With DFT-PBEsol, we obtain for tetragonal In₂AlNAs₂ in I4̄m2, no. 119 an arithmetic mean of the Voigt and Reuss shear moduli of 33.71 GPa, a Hill-averaged Young's modulus of 88.54 GPa, an elastic stiffness coefficient c11 of 134.2 GPa, an elastic stiffness coefficient c12 of 43.01 GPa, an elastic stiffness coefficient c13 of 63.61 GPa and an elastic stiffness coefficient c33 of 103.4 GPa.

Calculations on orthorhombic ordered Ga₀.₄Al₀.₆N in Imm2, no. 44 with PET-OMat-S (machine-learned potential) (remark: without LO-TO splitting) yield an ω_max(Γ) of 753 1/cm.

With SOGGA, we obtain for WMoPt2 in P4/mmm an elastic stiffness coefficient c13 of 224.3 GPa, an elastic stiffness coefficient c33 of 521.7 GPa, an elastic stiffness coefficient c44 of 215.6 GPa, a ν_VRH of 0.279, a polycrystalline longitudinal sound velocity of 5.408 km/s and a transverse acoustic velocity vT in polycrystalline form of 2.996 km/s.

With DFT-r2SCAN, we obtain for rhombohedral strontium lead fluoride SrPbF₆ in R3̄, no. 148 (+6.75% shear strain between [1-100] and [11-20]) a calculated bandgap energy of 4.60 eV.

With DFT-HSE06, we obtain for tetragonal Ba₄MgAl intermetallic in P4/mmm, no. 123 (on the lattice of Ba4MgIn) (remark: without LO-TO splitting) an ω_max(Γ) of 157 1/cm.

Calculations on rhombohedral ordered CdS₀.₂Te₀.₈ in R3m, no. 160 (+0.8% uniaxial strain along [1-100]) with DFT-PBEsol yield an atomic volume of 32.2 A^3/atom.

With DSH, we obtain for rhombohedral potassium sodium gold phosphide KNa₂Au₃P₂ in R3̄m, no. 166 (+4.5% shear strain between [1-100] and [0001]) a calculated bandgap energy of 1.20 eV.

Calculations on BaLaRu2Ge2 in P4mm with r2SCAN+SOC yield a mean density of states in a window of roughly ±0.2 eV centred on EF of 0.640 states/eV per atom.

Calculations on tetragonal iridium nickel silicide Ir₃NiSi₂ in P4̄m2, no. 115 with PET-OMat-S (machine-learned potential) (remark: without LO-TO splitting) yield an ω_max(Γ) of 392 1/cm.

Calculations on Cd4S3Se in Pmm2 with DFT-PBEsol yield a heat of formation of -0.62 eV atom⁻¹.

With PET-MAD-S 1.6 (machine-learned potential), we obtain for orthorhombic MgPb₄Se₂S₃ in Imm2, no. 44 a highest Γ-point phonon frequency of the simulation cell of 261.8 1/cm.

Calculations on rhombohedral ordered Ga₀.₂₅Al₀.₇₅N in R3̄m, no. 166 (-2% biaxial strain in the (0001) plane) with DFT-PBEsol yield a ΔE vs. the undeformed cell of 15.52 meV/atom and a mean in-plane stress (negative in compression) of -14.97 GPa.

Calculations on rhombohedral ordered Sn₀.₆Si₀.₃Ge₀.₁ in R3m, no. 160 (+0.5% uniaxial strain along [11-20]) with DFT-PBEsol yield an atomic volume of 28.9 A^3/atom.

With DFT-HSE06, we obtain for trigonal VSeTe in P3m1, no. 156 a calculated bandgap energy of 0.00 eV.

Calculations on orthorhombic Rh₂InSn₃ intermetallic in Fmm2, no. 42 with DFT-PBEsol yield a softest optical mode frequency at q = 0 (negative if unstable) of 83.30 1/cm.

Calculations on trigonal RaMgPH in P3m1, no. 156 with r2SCAN+D3(BJ) yield a static relative permittivity of 13.7.